## RP-type layered perovskite Sr3Ti2O7, epitaxial (001) film at 0% misfit strain, I4/mmm symmetry, axes referred to the undistorted Ruddlesden-Popper cell, a ≤ b
DFT-LDA results
remark: the same calculation in r2SCAN+rVV10 missed its lab check; r2SCAN+rVV10 missed a lab check of how strain shifts anatase's soft mode
wavenumber of the soft transverse optical phonon polarised along a: 98 1/cm
frequency of the soft mode polarized along b: 98 1/cm
c-axis soft-mode frequency: 200 1/cm
relative weight of the soft mode in the phonon part of the permittivity (E ∥ a): 0.12
relative weight of the soft mode in the phonon part of the permittivity (E ∥ b): 0.12
fraction of the c-axis ionic permittivity due to the soft mode: 0.32

## silicon carbide in F-43m, (110) APB with an in-plane rigid-body translation, with an in-plane translation away from the ideal structure
PBEsol on r2SCAN geometries results
remark: not checked against measurements
fault energy per unit area: 1644 mJ/m²

## an interstitial O2 molecule in amorphous In-Ga-Zn oxide (In:Ga:Zn = 2:1:2), at a site beside a void where it rests at charge 0 as a triplet O2 molecule, with O bonded to Zn at 2.35 Å, and O bonded to In at 2.56 Å
HISS results
remark: a learned potential made the glass; not checked against measurements, and a related check on crystals missed; one site in one model
effective Hubbard correlation energy U of the defect: 0.15 eV

## amorphous In-Ga-Zn oxide (In:Ga:Zn = 2:3:1), O atom (bonded to 1 In and 2 Ga; 3.41 Å from the defect) at interstitial H (charge -1; as a hydroxyl; nearest metals Ga at 2.5 Å, Ga at 2.7 Å, In at 2.8 Å, In at 3.0 Å and Ga at 3.2 Å)
LAK on r2SCAN geometries results
remark: such values missed their lab check; a learned potential made the glass; it may ionize in a larger cell; metals trap two of the electrons, and in HSE06 such forms are almost never as stable as charge +1
¹⁷O quadrupolar coupling constant C_Q: 4.13 MHz

## the reaction CH3NCH* → CH3N* + CH* on Al-terminated RuAl(100)
harmonic transition-state theory on optB88-vdW//rev-vdW-DF2 results
remark: the same calculation in rev-vdW-DF2 missed its lab check on barriers
base-10 logarithm of the forward reaction rate constant in s⁻¹ at 200 °C: -0.4
base-10 logarithm of the forward reaction rate constant in s⁻¹ at 300 °C: 2.0
base-10 logarithm of the forward reaction rate constant in s⁻¹ at 400 °C: 3.8
log₁₀(k_−1/s⁻¹), reverse step, per site with θ = 1 for each reacting adsorbate, T = 300 °C: 6.9

## clean m-ZrO2(-111), F atom (in C5HF6O2; bonded to C; one of 6 alike) of reacted hexafluoroacetylacetone (enol) (split into C5HF6O2 (on Zr) and H (on O)), at a coverage of 0.75/nm²
r2SCAN+rVV10 results
remark: other products may be lower
F–C bond length: 1.36 angstrom
height h above the top non-H atom of the adsorbate-free slab: 2.1 angstrom

## SiH3(NMe2) adsorbed on a free monolayer of MoS2, not dissociated, surface concentration 0.72E14 cm-2
RPBE-D3//r2SCAN+rVV10 results
remark: not checked against measurements
adsorption energy (negative if bound): -0.50 eV

## step from cyclo[C(C(C)(CH3))CCC(CH)CHCH]* and O* (initial state) to cyclo[C(C(C)(CH3))CCC(C)CHCH]* and OH* (final state) on the Ru(0001) facet
RPBE//rev-vdW-DF2 results
remark: not checked against measurements
reaction energy with each species adsorbed separately: 0.62 eV

## hydroxyl-terminated α-Al2O3(0001) at a bridging OH coverage of 15.3 nm⁻², surface Al atom (bonded to 5 O, and to N of the adsorbate; 0.9 Å below the adsorbate-free surface's top heavy atom) beside the adsorbed product of the step OH* + aniline → NHPh* + H2O, at a coverage of 0.73/nm²
HSE06 ΔSCF on r2SCAN+rVV10 geometries results
remark: the product may have lower forms
Al 2p3/2 CLS relative to the substrate component: -0.32 eV

## tetragonal strontium titanate, H-vacancy pair (H_i–V_Ti), charge -3, atom: O with 1 H at 0.98 Å, 1 Ti at 2.02 Å and 4 Sr at 2.56 to 2.85 Å, 1.0 Å from the defect
PBEsol ΔSCF on r2SCAN geometries results
remark: such values missed their lab check
O 1s core-level shift relative to the same site in the perfect crystal: 1.15 eV
O 1s binding energy minus its site-averaged value in the defect-free lattice: 1.14 eV

## surface dissociation step SiCl3N(CH3)2* + * → SiCl2N(CH3)2* + Cl* on Co/Si-terminated CoSi2(110)
optB88-vdW//rev-vdW-DF2 results
remark: the same calculation in rev-vdW-DF2 missed its lab check
Ea from the adsorbed reactant: 0.48 eV
ETS relative to the gas-phase reactant: -0.37 eV

## Si3Ge (P-4m2) doped with arsenic to 2.5×10²⁰ cm⁻³ (2.08% of the germanium sites), atomically ordered alloy, neutral dopants on a regular lattice, r2SCAN cell of the dopant-free crystal, SOC off
r2SCAN meta-GGA results
remark: the same calculation in HSE06 missed its lab check
rigid-band optical mass m*_opt along c of the undoped crystal at matched electron density: 0.328 mₑ
free-carrier optical mass for light polarized perpendicular to c (rigid-band host, equal electron concentration): 0.521 mₑ

## an adlayer of CH3 on Al/Ni-terminated NiAl(110), 0.94 nm² cell
optB88-vdW//rev-vdW-DF2 results
remark: not checked against measurements; a forced packing, past saturation
ΔE_ads per adsorbate (mean, 11.7 nm^-2, negative = exothermic): -1.30 eV

## isolated system of one neutral arsenic atom and one neutral lutetium atom, lowest state identified, spin-unrestricted SCF
scalar-relativistic r2SCAN results
number of spin-up minus spin-down electrons with the atoms 0.35 Å apart: 2
number of spin-up minus spin-down electrons with the atoms 0.4 Å apart: 0.00
number of spin-up minus spin-down electrons with the atoms 0.45 Å apart: 0.00
number of spin-up minus spin-down electrons with the atoms 0.5 Å apart: 0.00
number of spin-up minus spin-down electrons with the atoms 0.6 Å apart: 2
number of spin-up minus spin-down electrons with the atoms 0.7 Å apart: 2

## non-crystalline InGaZnO4, Zn atom (bonded to 5 O at 1.94 to 2.40 Å), non-defective cell, melt-quench realization 1
r2SCAN with semicore states results
remark: such values missed their lab check; a learned potential made the glass
⁶⁷Zn quadrupole coupling constant (C_Q): -17.3 MHz

## bare molybdenum(110), reaction [C4H9S]* + TaCl5 → Cl* + [C4H9S]TaCl4* at a full inhibitor layer of butanethiol (bound by BuSH → C4H9S* + ½ H2; 5.9 per nm²), less one molecule per cell,, 1.54 nm² slab cell, gas phase at 10 Pa
transition-state theory on optB88-vdW//r2SCAN+rVV10 results
remark: not checked against measurements; from a constrained structure, not a true saddle; its electronic state is in doubt; the adsorbed precursor is ionized, so this holds only at about one per cell; the top may be a constrained point on the way into the layer; with estimated vibrations
kB T² d ln k/dT for the reaction from the adsorbed state at 400 °C: 1.48 eV
log10 of the forward rate constant from the adsorbed state (s⁻¹) at 400 °C: 1.6

## Au1 In2 in Fm-3m, r²SCAN geometry
r2SCAN meta-GGA results
mean Fermi velocity vF: 12.9 ×10⁵ m/s

## amorphous SiO2 with 4.1 OH per nm², reaction [C2H2N3]* + Ru(EtCp)2 → EtCp* + [C2H2N3]Ru(EtCp) (Ru(EtCp)2 = bis(ethylcyclopentadienyl)ruthenium) at a full inhibitor layer of 1,2,4-triazole (bound by triazole + OH* → C2H2N3* + H2O; 3.4 per nm²), 1.45 nm² cell
optB88-vdW//r2SCAN+rVV10 results
remark: not checked against measurements; one patch of a glass that a learned potential made; the slab has a lower form
reaction energy from the separated reactants to the separated products: 2.11 eV

## bare cobalt(0001), reaction CoCp2 → C10H9Co* + H* (by C-H scission; CoCp2 = bis(cyclopentadienyl)cobalt), slab cell with a surface area of 0.84 nm²
r2SCAN+rVV10 results
dTS(C–H) of the bond cleaved in the reaction: 1.46 angstrom
lower bound on the magnitude of the imaginary vibrational frequency at the transition state: 853 1/cm

## diamond-cubic germanium in Fd-3m, vacancy, at the measured lattice, charge -3, spin 1/2, about C1 symmetry, nucleus: Ge with 4 Ge at 2.46 to 2.53 Å, 2.53 Å from the atom with the most spin
DD-PBE0 on HSE06 geometries results
remark: probably depends on the cell's size; sensitive to the k-mesh
site spin magnetisation (Voronoi-cell integration): 0.053 electrons

## aqueous cleavage of the Si-O bond of Si(OH)2-O in the ring Si(OH)2O(Si(OH)2O) (a cluster model of strained SiO2) by HF with H3O⁺, associative reaction path, 1 M etchant as a preformed complex, 3 added explicit waters
r2SCAN-D4/SMD//B3LYP-D4 results
remark: this method missed its lab check; the change with temperature is unreliable
log10 of the Eyring rate constant per bond (s⁻¹) at 80 °C and 1 M preassociated etchant: 7.0

## polar orthorhombic (Pca21) ZrO2 with Tb on 6.25% of the cation sites and compensating vacancies on 1.56% of the O sites, zero external stress, one Zr30Tb2O63 SQS supercell, one domain, index 1 for the long axis and 3 for the polar axis, pointing along P relative to fluorite
HSE06 hybrid DFT results
remark: not checked against measurements
piezoelectric strain constant d33: -0.7 pm/V
piezoelectric strain constant d31: -2.0 pm/V
piezoelectric strain constant d32: -2.9 pm/V
piezoelectric strain constant d15: -1.5 pm/V
piezoelectric strain constant d24: 9.6 pm/V
d33,f (clamped film, along c): -2.27 pm/V

## cation-codoped polar orthorhombic ZrO2 containing In (6.25% of cation sites) and Ta (6.25% of cation sites), fully relaxed, one Zr28In2Ta2O64 SQS, uniform shift-across (SA) switching path through Pbcm, O passing through the cation planes
r2SCAN meta-GGA results
remark: not checked against measurements
ΔEsw (switching barrier): 139.3 meV per formula unit
reaction energy of polarization switching, E_final − E_initial, without dopant rearrangement: 0.7 meV per formula unit
spontaneous polarization Ps (half the switched charge along c): 68.7 μC/cm²

## TiN (100), bare, reaction PhNMe2 → C8H10N* + H* (by C-H scission, on the surface's metal atoms; PhNMe2 = N,N-dimethylaniline), 1.16 nm² slab cell, gas phase at 10 Pa
transition-state theory on r2SCAN+rVV10 results
remark: this method missed its lab check on sticking probabilities; assumes that the H is carried off
base-10 logarithm of the per-site net rate in s⁻¹ at 150 °C, assuming no competing reactions: -4.9
base-10 logarithm of the per-site net rate in s⁻¹ at 250 °C, assuming no competing reactions: -2.9
base-10 logarithm of the per-site net rate in s⁻¹ at 350 °C, assuming no competing reactions: -2.7
base-10 logarithm of the per-site net rate in s⁻¹ at 450 °C, assuming no competing reactions: -2.5

## OH-covered m-HfO2(-111) with 2.3 nm⁻² on-top and 2.3 nm⁻² bridge-bonded OH, after one-for-one F-for-OH exchange of 1.5 OH nm⁻², A = 1.31 nm² per surface cell
r2SCAN+rVV10 results
valence band maximum of the slab relative to vacuum: -7.12 eV
conduction band minimum of the slab relative to vacuum: -2.30 eV

## ligand dissociation AlH2(N(CH3)3)* → AlH2* + N(CH3)3* on the Al/Sc-terminated (111) facet of Al3Sc
rev-vdW-DF2 results
TS Al···N distance (bond cleavage): 3.46 angstrom
imaginary frequency of the transition state (magnitude, rigid slab): 50 1/cm
q_Bader(ads) at the TS: -0.26 e
ZPE(TS) − ZPE(reactant state): -0.07 eV

## gaseous SnCl3(NEtMe), name: trichloro(ethylmethylamido)tin
PBE0-D3(BJ)//ωB97X-D3(BJ) results
remark: not checked against measurements; the ion is at best metastable
adiabatic ionisation potential (AIP): 8.04 eV

## S adatom on a freestanding 2H-WSe2 monolayer
r2SCAN+rVV10 + spin-orbit coupling results
remark: the same atoms are lower as another defect; such values missed their lab check
(0/−1) acceptor level above the valence band: 1.77 eV
(0/−1) acceptor level below the conduction band: -0.36 eV
ε(0/-1) vs. vacuum: -3.32 eV

## gas-phase dissociative ionization e⁻ + ZnMe2(PMe3) → ZnMe(PMe3)⁺ + CH3 + 2 e⁻
B2GP-PLYP-D3(BJ)//ωB97X-D3(BJ) results
remark: not checked against measurements
thermochemical threshold at 0 K: 7.40 eV

## wurtzite-structure Al0.67Sc0.33N with 16.7% of its cation sites occupied by B, film orientation (0001), -2% biaxial strain, Al24Sc16B8N48 simulation cell, one quasi-random structure
r2SCAN+rVV10 results
crystal volume per cation-sublattice site: 21.34 Å³
ratio of lattice constants c/a: 1.571
mean wurtzite u value: 0.3994
mean in-plane stress (tensile positive): -6.3 GPa

## gaseous WO2Me, name: methyldioxotungsten
ωB97M-V//ωB97X-D3(BJ) results
remark: not checked against measurements
vertical ionization potential: 9.21 eV
adiabatic ionisation potential (AIP): 8.72 eV
electron affinity (vertical): 1.77 eV
EA_adiab: 1.99 eV
anion vertical detachment energy: 2.24 eV

## fragmentation of a free ZrCl molecule into the Zr⁻ anion and atomic chlorine upon electron capture
CCSD(T)//ωB97X-D3(BJ) results
remark: not checked against measurements; a ground state's spin is unsure; an atom's spin-orbit lowering may be too small
thermochemical threshold at 0 K: 4.17 eV